We ran RPBE on NH2 on NH-terminated θ-TaN(0001), a complete NH layer occupying the next N sites (molecularly adsorbed at 1.12 per nm²) (remark: an idealized termination; at best metastable, as a reacted form is lower in r2SCAN+rVV10; a bond of the surface opens) and found that its min d(N–N) (adsorbate–substrate) is 1.44 Å.